Crystal & Case & Functional & Remark & Result \\
\hline
near-interface O vacancy in HfSiO$_4$/Si(001) & at 0.7 Å from interface 2 into a-HfSiO$_4$ (bottom Si(001) face / a-HfSiO$_4$), site bonded to 2 Hf plus 1 Si & DFT (r2SCAN) & one site in one model; one charge is only metastable; not converged with the cell's size; a lower structure may be missing; the same calculation in HSE06 missed its lab check & thermodynamic transition level ε(+2/+1) relative to the Si valence band maximum -0.15 eV; thermodynamic transition level ε(+2/0) relative to the Si valence band maximum -0.27 eV \\
V_O–H complex near the Si(001)/SiO$_2$ interface & a-SiO$_2$ side of interface 1, d = 1.1 Å & TASK & one site in one model; one charge is only metastable; the same calculation in HSE06 missed its lab check & thermodynamic transition level ε(+1/0) relative to the Si valence band maximum 1.44 eV; thermodynamic transition level ε(+1/-1) relative to the Si valence band maximum 1.41 eV; thermodynamic transition level ε(0/-1) relative to the Si valence band maximum 1.39 eV \\